First-principles data

Compound, Symmetry, lab value, Method, Theoretical VBM–CBM gap [eV]
hexagonal CaAgAs, "P-62m, #189", -, HSE06 hybrid DFT, 0.00
monoclinic ordered Mg0.6Hg0.4Se, "C2, #5", -, r2SCAN+rVV10, 1.52
orthorhombic Sc2Se3, "Fddd, #70", band gap 2.13 eV, HSE06 hybrid DFT, 1.38
monoclinic ordered NaAlTe1.5S0.5, "C2, #5", -, HSE06 hybrid DFT, 3.20
orthorhombic SrMgH4, "Cmc2_1, #36", -, HSE06 hybrid DFT, 3.71
α-Mg2GeO4, -, "Mg2GeO4 (spinel, Fd-3m): optical gap 5.1 eV (film, spectroscopic ellipsometry)", DD-r2SCANH with spin-orbit coupling, 7.44
monoclinic HfVO4, "P2/c, #13", -, HSE06 hybrid DFT, 2.78
triclinic BiRuO5, "P1, #1", -, HSE06 hybrid DFT, 1.13
Cu2Al2TeS3, C2, -, HSE06 hybrid DFT, 2.39
KNb7O9, P4/mmm, -, r2SCAN meta-GGA, 0.00
tetragonal AgHg2AlSe4, "I-42m, #121", -, G0W0 with spin-orbit coupling, 0.94
rhombohedral Li2Ta4O11, "R-3c, #167", -, DD-r2SCANH with spin-orbit coupling, 5.64